Simulation summary

formula	space group	system	theory	remark	result
PtNi2	P21/m	(010) surface, 6.7 Å film	MACE-MPA-0 (machine-learned potential)	-	E_surf 2.18 J m⁻²
zinc-blende BP	F-43m	(110) surface, 9.6 Å film	r2SCAN	-	valence band maximum below the vacuum level 5.78 eV
NdRh₂Si₂	I4/mmm, #139	neutral V_Si center, 25-atom cell, from the pure elements	SevenNet-l3i5 (machine-learned potential)	-	defect formation enthalpy ΔH_f 2.49 eV
Zr₂TiSnN₄Cl₄	Fmm2, #42	ultrathin sheet, 1 layer	LDA	-	calculated E_g^dir 1.285 eV
germanium dioxide (GeO₂)	-	film with its surfaces parallel to the (001) planes, about 7 Å thick	HSE06@PBE	-	E_vac − E_CBM 6.18 eV
A15 Ti₃Ir	-	Pt_Ir center, 1 in 8	PBE	-	cell length a 5.020 angstrom; average distance from the dopant site to its 12 nearest neighbors 2.823 angstrom; ΔV_atom/V_atom 0.224 %
RuCu2Al6	P-3m1	Pd substituting for Ru, 1 in 4	WC	doubtful: it includes the strain energy of another functional's geometry	ΔE_sub -1.19 eV
CdZnTe2	R3m	-	PET-OMAD-S (machine-learned potential)	-	ΔH_f -0.37 eV atom⁻¹
Mo4SSe7	Cm	-	r2SCAN+D3(BJ)	-	V/N 20.1 A^3/atom
Cd₄SSe₃	Cm, #8	Te_Se center (site 1 of 3), 1 in 12	vdW-DF-cx	-	calculated largest E_g near the Fermi energy 0.706 eV; calculated energy gap between occupied and unoccupied states 0.706 eV
iron monosilicide (FeSi)	P6₃/mmc, #194	-	PBE	doubtful	near-E_F spin polarization -10.33 %
Al₂PSb	P3m1, #156	-	PET-MAD-S 1.6 (machine-learned potential)	-	G_VRH 33.53 GPa; modulus of elasticity (Hill average) 85.41 GPa; C11 107.4 GPa; C12 42.80 GPa; C13 32.12 GPa; C33 138.4 GPa
HfWO4	P4/mmm	(101) surface, 11.5 Å film	PBEsol	-	E_vac − E_F 3.81 eV
IrAgSi₂	Pmn2₁, #31	(100) surface, 7.1 Å film	PBEsol	-	E_vac − E_F 4.68 eV
BeZn₃S₃Se	P3m1, #156	(112̄0) surface, 7.5 Å film	PET-OMat-S (machine-learned potential)	-	E_surf 0.24 J m⁻²
silicon-I	-	(111) surface, 15.8 Å film, hydrogen-capped	HSE06	-	valence band maximum below the vacuum level 5.11 eV